First-principles data

B on Al's site next to a vacancy of N in wurtzite AlN [P63mc] (charge +2, spin 1/2, about Cs symmetry, nucleus: N with 4 Al at 1.84 to 1.91 Å, 1.84 Å from the atom with the most spin, mean of 2 alike) was studied in HSE06, where its ¹⁴N isotropic hyperfine coupling constant equals 6.59 MHz, its nitrogen-14 anisotropic hyperfine parameter (A∥ − a)/2 equals 1.61 MHz, its ¹⁴N NQCC equals 0.35 MHz, its η_EFG equals 0.42, its atomic spin population (Voronoi partitioning) equals 0.032 electrons and its N_s↑ − N_s↓ in the atom's PAW sphere equals 0.003 electrons.